Computed values

| compound | symmetry | method | modulus of elasticity in shear [GPa] | Young's modulus [GPa] |
|---|---|---|---|---|
| Nb5Mo4 | I4/mmm | r2SCAN | 80 | 214 |
| CdNbOF5·4H2O | P21 | r²SCAN+U+rVV10 | 13 | 33 |
| Hf10In3Sb3 | Fmm2 | r²SCAN+rVV10 | 62 | 159 |
| Ag2CdSnTe2Se2 | Fmm2 | r²SCAN+rVV10 | 12 | 33 |
| Y3Ir | Pnma | r2SCAN | 20 | 55 |
| Sm5Bi4Te | I4/m | r²SCAN+rVV10 | 37 | 92 |
| Y3MgIn2 | Cmmm | r²SCAN+rVV10 | 33 | 84 |
| La2Cu2In | P4/mbm | PBEsol | 24 | 64 |
| La3YO6 | R-3 | r²SCAN+rVV10 | 45 | 121 |
| K2ZnGeTe4 | I-42m | r²SCAN+rVV10 | 14 | 36 |
| La4Au2O | Cmce | r²SCAN+rVV10 | 21 | 57 |
| Cs2SiB4O9 | C2 | r2SCAN | 26 | 64 |